First-principles data

compound  space group  system  theory  remark  result
Nb(SH)2⁺ formation via neutral loss of SH from Nb(SH)3⁺ in the gas phase  -  -  ωB97M-V//ωB97X-D3(BJ)  not checked against measurements  ΔE_diss(0 K) 3.41 eV
amorphous Ga-Zn oxide (Ga:Zn = 1:5)  -  metal atom (of those within 4 Å) whose 1s level changes most at an O vacancy (charge +2)  r²SCAN  such values missed their lab check; a learned potential made the glass; some sites include a lasting rearrangement of the glass  zinc-67 quadrupolar coupling magnitude C_Q averaged across 7 sites where the atom is zinc 49.2 MHz; lower end of the range of ⁶⁷Zn C_Q magnitudes across 7 sites occupied by zinc 28.4 MHz; ⁶⁷Zn NMR quadrupolar coupling magnitude abs(C_Q), highest of 7 Zn sites 57.4 MHz; 1σ dispersion in the magnitude of C_Q (e²qQ/h) for ⁶⁷Zn over 7 zinc sites 9.5 MHz
surface dissociation step CH3N(CH3)CH2CHN(CH3)CH3* + * → CH3N(CH3)CH2CHN(CH2)CH3* + H* on Al/Co-terminated CoAl(110)  -  -  harmonic transition-state theory on RPBE//rev-vdW-DF2  -  log₁₀ of the forward rate constant kf (s⁻¹) at 200 °C 8.5; log₁₀ of the forward rate constant kf (s⁻¹) at 300 °C 9.3; log₁₀ of the forward rate constant kf (s⁻¹) at 400 °C 9.9; common logarithm of the rate constant of the back reaction in s⁻¹ per site, at 300 °C and unit coverages 4.7
amorphous In-Zn mixed oxide with a molar In-to-Zn ratio of 1:1  -  In atom (bonded to 5 O at 2.00 to 2.42 Å), defect-free, quenched sample 3  LAK on r2SCAN geometries  such values missed their lab check, which had only other elements; a learned potential made the glass  ¹¹⁵In C_Q -295 MHz
C + Rh system (two neutral atoms in free space)  -  lowest electronic state found, head-on collision, by centre-of-mass energy  scalar-relativistic LDA  not checked against measurements  internuclear separation at closest approach for E = 1000 eV 0.4045 Å; internuclear separation at closest approach for E = 3000 eV 0.2614 Å
Rh deposition on an Rh(111) substrate by thermal ALD with sequential exposures to RhH(PF3)4 and then O3  -  doses: 10 Pa for 2 s then 100 Pa for 10 s, with 5 s purges  a mean-field microkinetic model on r2SCAN+rVV10//rev-vdW-DF2 (worse than guessing on published processes)  this model missed its lab check; the slab's lower magnetic state isn't used; no growth of Rh, with solid RhP3 favoured; that may be false, as this functional puts deposition too far uphill; the precursor alone deposits more if its residues can form a compound; not yet steady; a gap in growth may be false, as a full layer can jam in the model  net GPC (Rh, 400 °C) 0.00 atoms/nm²
amorphous HfO2 with 6.7 OH per nm²  -  reaction Hf(NMe2)4 → HfC8H24N4(H)* (in which the surface's O-H bond parts, with what it took from the surface in brackets; Hf(NMe2)4 = tetrakis(dimethylamido)hafnium) at a full inhibitor layer of pyrrole (bound by pyrrole + OH* → C4H4N* + H2O; 3.3 per nm²), 1.19 nm² cell, gas at 10 Pa  transition-state theory on HSE06-D3(BJ)//r2SCAN+rVV10  not checked against measurements; from a constrained structure, not a true saddle; one patch of a glass that a learned potential made; the top may be a constrained point on the way into the layer; with estimated vibrations  activation energy for reaction out of the adsorbed state from the Arrhenius equation at 250 °C 0.46 eV; log10[k(250 °C)/s⁻¹] for the adsorbed precursor state reacting 3.3; log10 of the reverse rate constant in s⁻¹ at 250 °C 3.7; log10 of the forward rate per site in s⁻¹ at 250 °C, ignoring the reverse reaction -2.2
V_O + F near the interface of a-HfO2 on a-SiO2  -  0.3 Å into the amorphous HfO2 from interface 1  HSE  one site in one model; its depth differs with its charge; this method missed its lab check  E(+1/-1) − EV, with EV of amorphous HfO2 3.68 eV
NiAl(110) slab, initially bare, with N surface coverage of 13.0 atoms per square nanometre  -  0.92 nm² cell  r2SCAN+rVV10  a rebuilt layer, which a real surface needn't reach  total number of ruptured back bonds in the cell 51
zinc blende GeSi  -  vacancy–Sb defect pair (V_Ge–Sb_Si), an ordered alloy, net spin 1 μB at charge 0 and 0 μB at charge -1  DD-r2SCAN  the same atoms are lower as another defect; may be a broken-symmetry spin state; it has rearranged away from the named sites; a lower electronic state was found; such values missed their lab check  lattice relaxation energy in charge state 0, starting from the relaxed structure of charge state -1 0.40 eV; lattice relaxation energy in charge state -1, starting from the relaxed structure of charge state 0 0.16 eV
lone Ru adatom on the Au-alloyed Cu(111) surface, with Au in 25% of top-layer sites  -  -  RPBE  the same calculation in r2SCAN+rVV10 missed its lab check on metal adatoms; the added element's arrangement is assumed  adsorption energy relative to the free atom (negative = bound) -2.701 eV
missing Mo atom next to an adsorbed H atom in unsupported monolayer 2H-MoTe2  -  -  rev-vdW-DF2  the same atoms are lower as another defect; a lower bound, as the guest's own compounds aren't counted; not checked against measurements  energy of formation when neutral, molybdenum-rich, taking hydrogen from H2 gas 3.85 eV; energy of formation when neutral, tellurium-rich, taking hydrogen from H2 gas 3.32 eV
reaction RuO2I2(g) + e⁻ → RuO2I⁺(g) + I(g) + 2e⁻  -  -  PBE0-D3(BJ)//ωB97X-D3(BJ)  not checked against measurements; includes a large, rough spin-orbit shift; a ground state's spin is unsure  reaction threshold energy from thermochemistry at 0 K 11.34 eV
bare TiN(100)  -  reaction RuCp2 → C10H9Ru* + H* (by C-H scission, with the H going to the surface's N; RuCp2 = bis(cyclopentadienyl)ruthenium) at a full inhibitor layer of 3-hexyne (bound by hexyne → C6H9* + ½ H2; 2.8 per nm²), 1.78 nm² cell  r2SCAN+rVV10  a spectator ligand has slipped on or left its metal; an unconfirmed saddle  transition-state Bader charge of the reacting Ti atom 1.89 e; transition-state Bader charge of the reacting N atom -1.70 e; transition-state Bader charge of the reacting C atom -0.44 e; transition-state Bader charge of the reacting H atom 0.35 e
the intermediate in the aqueous cleavage of the Si-C bond of SiF3-CH3 (a cluster model of a low-k organosilicate) by OH⁻  -  1 further explicit water, etchant at 1 mol/L, associative path; at this point: adduct  B3LYP-D4/C-PCM  -  Si(central)–C(leaving) bond length 1.869 Å; new-bond length d(Si–O) 1.690 Å; angle between the newly formed bond and the leaving-group bond 124 degrees
amorphous InGaZnO4 with a low mass density of 5.53 g cm⁻³  -  Zn atom (neighbours O at 1.97, 1.98, 2.16 and 2.33 Å; H at 1.68 Å; nearest metal Zn at 2.85 Å; 1.68 Å from the defect) at interstitial H (charge -1; as H on metal; nearest metals Zn at 1.7 Å, Zn at 1.9 Å, Zn at 2.1 Å, Ga at 2.7 Å and Zn at 2.7 Å)  r²SCAN  such values missed their lab check; a learned potential made the glass; usually not the lowest form at this charge  nuclear quadrupole coupling constant C_Q of ⁶⁷Zn 14.9 MHz; asymmetry parameter η of the electric field gradient tensor 0.72
reaction MoO2Cl2* + H* → MoO2Cl* + HCl* on Si-terminated tetragonal MoSi2(112) precovered with 7.3 H per nm²  -  1.24 nm² cell  harmonic transition-state theory on r2SCAN+rVV10//rev-vdW-DF2  the same calculation in rev-vdW-DF2 missed its lab check on clean surfaces' barriers; the surface itself rearranges; the layer rearranges into a higher form than its reference, and a lower one may exist; an adsorbed state may be short-lived; it may split as it lands; the barrier may be far too high, as the path may not begin at the reactant's lowest pose; may be too fast, as any rise to the separated fragments isn't counted  base-10 logarithm of the per-site forward rate constant in s⁻¹ at 200 °C and unit coverages -14.5; base-10 logarithm of the per-site forward rate constant in s⁻¹ at 300 °C and unit coverages -9.6; base-10 logarithm of the per-site forward rate constant in s⁻¹ at 400 °C and unit coverages -6.2
bcc W  -  substitutional Mg impurity (Mg_W)  RPBE  the same calculation in PBEsol missed its lab check  relaxation volume ΔV_rel 0.6 Å3; strain derivative of the formation energy under tensile biaxial strain in the (110) plane -13 meV/%; ∂E_form/∂ε for [100] uniaxial loading with free lateral relaxation, tensile strain positive -5 meV/%
gaseous BClBr2  -  name: dibromochloroborane  r2SCAN-D4//ωB97X-D3(BJ)  this method's mean absolute error is over its lab check's limit  VIE 10.27 eV
bare Mo(110) surface versus an amorphous Si3N4 surface with 4.3 NH2 per nm² and 4.3 NH per nm²  -  initial uptake of Mo(CO)6 with no inhibitor, precursor at 10 Pa  transition-state theory on r2SCAN+rVV10 (no better than guessing on published processes)  this method missed its lab check on sticking probabilities; first steps on ideal surfaces, not a film's selectivity; one patch of a glass that a learned potential made; the slab has a lower form; this approach missed its lab check on selectivity; uptake on Mo(110) may be too high  orders of magnitude by which uptake on Mo(110) is faster than on Si3N4 at 150 °C 11.8; orders of magnitude by which uptake on Mo(110) is faster than on Si3N4 at 250 °C 10.3; orders of magnitude by which uptake on Mo(110) is faster than on Si3N4 at 350 °C 9.3
adsorbate-free Mo (110) facet  -  surface Mo atom (bonded to 10 Mo, and to O and S of the adsorbate; 0.1 Å above the adsorbate-free surface's top heavy atom) beside reacted MeSO3H (split into CH3OS (on Mo), O (on Mo) and OH (on Mo)), coverage 0.89 per nm²  r2SCAN on r2SCAN+rVV10 geometries  other products may be lower  ground-state q_Bader(Mo) 0.43 e; q_Bader(Mo) with the core hole (hole charge included) -0.02 e
decomposition of adsorbed Ru(CH2CHCHCH2)(CO)3 to adsorbed Ru(CH2CHCHCH2)(CO)2 and adsorbed CO on the Ru(0001) surface  -  -  r2SCAN+rVV10//rev-vdW-DF2  this method puts whole depositions too far uphill  surface reaction energy ΔE, each adsorbate in its own cell 0.19 eV
α-quartz SiO2  P3221  C on O's site next to C on Si's site, charge -1, spin 1/2, about C1 symmetry  HSE  this charge is never the stable one  combined contribution of all carbon atoms to the net spin magnetisation 0.83 electrons; combined contribution of all oxygen atoms to the net spin magnetisation 0.14 electrons; combined contribution of all silicon atoms to the net spin magnetisation 0.03 electrons
adsorbate-free Al (111) facet  -  C atom (bonded to 3 H and O) of intact adsorbed MeOH, coverage 0.91 per nm²  PBEsol ΔSCF on r2SCAN+rVV10 geometries  not checked against measurements  core-level C 1s binding-energy shift (relative to C bonded to 3 H and O in gaseous MeOH, after adding the adsorbate-free surface's work function) -1.36 eV
gas-phase dissociation WOCl4(OMe2)⁺ → WOCl4 + Me2O⁺  -  -  ωB97M-V//ωB97X-D3(BJ)  not checked against measurements  ΔE_diss(0 K) 0.68 eV
ZrO2:Sr (Pca2₁, 9.38% cation-site substitution, 4.69% of O sites vacant for charge balance)  -  stress-free, one quasi-random Zr29Sr3O61 cell  HSE  not checked against measurements; the polar phase is strongly distorted  ε∞ (mean) 4.47
Ag2CdMg  Fm-3m  -  r²SCAN  not checked against measurements  contribution of open sheets to the total Fermi surface area 87 %; closed hole pockets, proportion of FS area 14 %
TiAlN2  I41/amd  Si on Ti's site, an ordered alloy  PBEsol on r2SCAN geometries  not checked against measurements  dissolution energy of Si with elemental bulk Si and Ti as reference states 2.95 eV
aqueous SiF3-GeH3 + HF2⁻ reaction (Si–Ge cleavage, SiGe cluster model)  -  3 further explicit waters, etchant at 1 mol/L, associative path  PBE0-D3(BJ)/SMD//B3LYP-D4  this method missed its lab check; the change with temperature is unreliable; ωB97M-V's barriers for Ge and SiGe are far above those from measured etch rates  log₁₀(k_TST/s⁻¹) per bond (80 °C, [etchant] = 1 M) 5.9
a-In–Ga–Zn–O with cation ratio In:Ga:Zn = 1:1:4  -  O atom (bonded to 2 Ga and 2 Zn; 3.13 Å from the defect) at an O vacancy (charge +2; the missing O was bonded to 1 In, 1 Ga and 2 Zn; nearest metals Zn at 1.7 Å, Zn at 2.1 Å, Ga at 2.3 Å, In at 2.7 Å and Zn at 3.1 Å)  LAK on r2SCAN geometries  such values missed their lab check; a learned potential made the glass  ¹⁷O C_Q -1.88 MHz
RuSi  Pm-3m  freestanding 0.76-nm-thick (111)-oriented thin film, 9 atomic layers, both faces Si-terminated  RPBE on rescaled r2SCAN geometries  not checked against measurements  E − E_bulk per atom (0 K, μ of excess atoms set to that of diamond-cubic Si) 0.287 eV atom⁻¹; nominal-area surface energy γ (0 K, excess atoms at the chemical potential of bulk Si in the diamond structure) 1.38 J/m^2
tetragonal PbTiO3(001) film (space group P4mm) between two short-circuited RuO2-terminated SrRuO3(001) electrodes  -  17 cation planes thick, ending in PbO, cubic perovskite SrRuO3 strained to fit the film, abrupt single-domain model, with Sr in place of all the outermost cations at its top interface  RPBE on r2SCAN+rVV10 geometries  not checked against measurements  energy difference between polarization states (up minus down) -0.01 J/m^2